{"compound": "(1 0 0)-oriented ZrScSi surface", "space_group": "P4/nmm, #129", "system": "8.0 Å thick film", "method": "SOGGA", "WF [eV]": 3.35}
{"compound": "(1 0 0)-oriented cesium tetrabromogallate surface", "space_group": "Pnma, #62", "system": "6.1 Å thick film", "method": "PET-MAD-S 1.6 (machine-learned potential)", "γ_surf [J/m²]": 0.08}
{"compound": "Cd3ZnSe2Te2", "space_group": "Pmm2", "system": "neutral Zn-on-Cd antisite (site 3 of 3), 32-atom cell, from the pure elements", "method": "r2SCAN", "energy of formation [eV]": 0.00}
{"compound": "Zr3C2N", "system": "(10-10) film, about 8 Å thick ({211} on the underlying cubic axes), with O for the outermost C", "method": "PBEsol", "⟨dNN⟩ [Å]": 2.175, "vertical distance between the top and bottom atoms [Å]": 7.138, "distance from a substituted site to the nearest host atom in the film [Å]": 2.095}